According to LDA, Mg₄As₂O in No. 139 has a mean atomic volume of 15.9 Å^3/atom.
At the HSE12s level, Zr₄Al₅B₃ in No. 187 shows a density of states within about 0.4 eV of the Fermi energy of 0.124 states/eV per atom and a Γ-point frequency of the computational cell's topmost phonon branch of 631.3 cm^-1.